First-principles data

Crystal  Symmetry  System  Theory  Result
ordered W0.75Mo0.25S1.5Se0.5  P3m1  -  optB88-vdW  harmonic average of the effective mass of holes over crystal directions 0.812 mₑ
Ti3NbN4 (titanium niobium nitride)  I4/mmm  biaxially strained by +1% in the (110) plane, cell otherwise fixed  GFN1-xTB (tight binding)  E_strained − E_unstrained 3.035 meV/atom; mean in-plane stress σ∥ (positive = tensile) 5.198 GPa